Simulation summary

* Nd<sub>2</sub>NI<sub>3</sub> (C2/m, No. 12): HSE06 (remark: 4f levels left out) theoretical least direct gap 2.09 eV, theoretical band gap with spin-orbit coupling 1.84 eV
* Pr<sub>3</sub>AsO<sub>6</sub> (Pc, No. 7), spin polarisation off: r2SCAN (remark: 4f levels left out) theoretical least direct gap 4.00 eV
* AuP<sub>5</sub>O<sub>13</sub> (P2<sub>1</sub>, No. 4): HSE06 theoretical least direct gap 3.05 eV, theoretical band gap with spin-orbit coupling 2.94 eV
* TiTa<sub>6</sub>V<sub>12</sub>WS<sub>38</sub> (P1, No. 1): HSE06 theoretical least direct gap 0.83 eV
* RuOsSi4 (Cm): HSE06 theoretical least direct gap 0.93 eV, theoretical band gap with spin-orbit coupling 0.15 eV
* Rb<sub>3</sub>Cr<sub>7</sub>O<sub>12</sub> (C2/m, No. 12): HSE06 theoretical least direct gap 4.14 eV
* TiO(NO<sub>3</sub>)<sub>2</sub> (C2/c, No. 15): r2SCAN+U+rVV10 theoretical least direct gap 3.24 eV
* Pr2Hf2O7 (Fd-3m): HSE06 (remark: 4f levels left out) theoretical least direct gap 5.66 eV
* La<sub>3</sub>Ga<sub>3</sub>Mo<sub>2</sub>O<sub>12</sub> (Ia-3d, No. 230): HSE06 theoretical least direct gap 2.30 eV, theoretical band gap with spin-orbit coupling 2.28 eV
* AgHg(BF<sub>4</sub>)F<sub>6</sub> (R-3, No. 148): HSE06 theoretical least direct gap 3.18 eV
* AsSe<sub>2</sub> (C2, No. 5): HSE06 theoretical least direct gap 1.30 eV
* Bi<sub>2</sub>Si<sub>3</sub>O<sub>9</sub> (P6<sub>3</sub>/m, No. 176): r2SCAN theoretical least direct gap 4.30 eV
* Al<sub>8</sub>SnO<sub>14</sub> (C2/m, No. 12): HSE06 theoretical least direct gap 4.64 eV
* PbS<sub>3</sub> (P-42<sub>1</sub>m, No. 113): HSE06 theoretical least direct gap 1.54 eV
* Sr5Bi2O2 (Ima2): HSE06 theoretical least direct gap 1.60 eV
* Cd<sub>2</sub>TaN<sub>3</sub> (Cmc2<sub>1</sub>, No. 36): HSE06 theoretical least direct gap 2.95 eV, theoretical band gap with spin-orbit coupling 2.23 eV
* FeTiTe (F-43m): HSE06 theoretical least direct gap 2.63 eV, theoretical band gap with spin-orbit coupling 2.01 eV
* ZnBeO<sub>2</sub> (P4<sub>1</sub>2<sub>1</sub>2, No. 92): HSE06 theoretical least direct gap 4.60 eV
* Ca2Si3O8 (P21/c): HSE06 theoretical least direct gap 5.99 eV, density 2.26 g/cm³, energy above competing phases 25 meV/atom
* W<sub>2</sub>O<sub>3</sub>(PO<sub>4</sub>)<sub>2</sub> (P4<sub>2</sub>/m, No. 84): HSE06 theoretical least direct gap 4.18 eV
* α-ZnP<sub>2</sub>O<sub>6</sub> (C2/c, No. 15): HSE06 theoretical least direct gap 7.07 eV, density 3.55 g/cm³, energy above competing phases 10 meV/atom; vs measured: ZnP2O6 (amorphous): density 2.88 g/cm³ (melt-quenched glass)
* Ba3W2O9 (R-3c): HSE06 theoretical least direct gap 5.06 eV
* BeZnSn2As4 (I-4): HSE06 theoretical least direct gap 1.15 eV, theoretical band gap with spin-orbit coupling 1.03 eV
* calcite-type CdCO<sub>3</sub>: HSE06 theoretical least direct gap 5.60 eV, theoretical band gap with spin-orbit coupling 4.67 eV, density 4.93 g/cm³, energy above competing phases -208 meV/atom; vs measured: density 5.026 g/cm³ (hexagonal)
* SrCa<sub>3</sub>N<sub>2</sub>F<sub>2</sub> (Pmmn, No. 59): HSE06 theoretical least direct gap 2.73 eV, theoretical band gap with spin-orbit coupling 2.73 eV, density 3.37 g/cm³, energy above competing phases 15 meV/atom
* HgZnSn<sub>2</sub>P<sub>4</sub> (I-4, No. 82): HSE06 theoretical least direct gap 1.06 eV, theoretical band gap with spin-orbit coupling 1.02 eV, density 5.42 g/cm³, energy above competing phases 7 meV/atom
* Mg2SnSiP4 (Pc): HSE06 theoretical least direct gap 2.37 eV, theoretical band gap with spin-orbit coupling 2.36 eV
* Be4BO4N (R3m): HSEsol theoretical least direct gap 8.81 eV, density 3.19 g/cm³, energy above competing phases 57 meV/atom
* Ag<sub>2</sub>BeSiS<sub>4</sub> (Pc, No. 7): HSE06 theoretical least direct gap 3.62 eV
* NaLi<sub>2</sub>Ge<sub>3</sub>SeS<sub>5</sub> (P-1, No. 2): HSEsol theoretical least direct gap 2.70 eV, theoretical band gap with spin-orbit coupling 2.64 eV, density 3.08 g/cm³, energy above competing phases 30 meV/atom
* RaZrO3 (Pm-3m): HSE06 theoretical least direct gap 4.84 eV, theoretical band gap with spin-orbit coupling 4.65 eV
* RbKSi<sub>2</sub> (P23, No. 195): HSE06 theoretical least direct gap 1.76 eV